DFT results

- KHgSb (P63/mmc): r2SCAN+rVV10, with independent particles film extinction coefficient at 248 nm 1.62, film n at 248 nm 1.27
- Ga4SnAs2Se (I-42m), (103) surface: r2SCAN+rVV10 surface energy per unit area 0.77 J/m^2
- Ca(N3)2 (Fddd): r2SCAN meta-GGA lattice contribution to the thermal conductivity along a at room temperature (Boltzmann transport, r2SCAN functional) 2.75 W m⁻¹ K⁻¹, BTE-calculated b-direction phonon thermal conductivity κph at room temperature in r2SCAN 2.87 W m⁻¹ K⁻¹, κL along c at room temperature (r2SCAN-BTE) 1.77 W m⁻¹ K⁻¹, MFP below which phonons contribute 50% of κ_lat at room temperature (r²SCAN, BTE) 5.9 nm, isotropic average of the lattice thermal conductivity tensor at room temperature without isotopic disorder (phonon Boltzmann equation, r2SCAN meta-GGA) 2.46 W m⁻¹ K⁻¹, 4ph scattering rate Γ_4ph normalised by the total rate for heat-carrying modes at room temperature (BTE with r2SCAN force constants) 31.8 %
- Pr3Rh7Pd2 (R-3m): r2SCAN meta-GGA (remark: 4f levels left out) calculated VBM–CBM gap 0.00 eV
- GaAl2P3 (Cc): r2SCAN+rVV10 shear modulus μ 53 GPa, Young's modulus 133 GPa
- In6Se7 (P21/m): Boltzmann equation in r2SCAN mean relative phonon linewidth at room temperature (r2SCAN) 9.0 %
- Ni2Te3O8 (C2/c): r2SCAN+U volumetric mass density 5.64 g/cm³, energy above the convex hull of competing phases -19 meV/atom
- Mg2In3CrS8 (R-3m): HSE06 hybrid DFT calculated VBM–CBM gap 2.58 eV